First-principles data

| Crystal | Case | Theory | Remark | Adsorption energy (negative if bound) [eV] |
|---|---|---|---|---|
| H2 adsorbed on Ru(0001) already carrying 11.8 F adatoms per square nanometre | 1.02 nm² cell | RPBE//rev-vdW-DF2 | the same calculation in rev-vdW-DF2 missed its lab check on clean surfaces | 0.01 |